DFT results

Compound, Symmetry, Method, b-axis electron effective mass [m_0], Electron mass parallel to the c-axis [m_0], Conduction-band effective mass along a [m_0]
Ag8GeS6, Pmn21, r2SCAN, 0.14, 0.14, 0.16